Simulation summary

a-ZrO$_{2}$–AuCo interface by r²SCAN with HSE06 band edges (remark: a learned potential made the glass; doubtful) → hole barrier 3.19 eV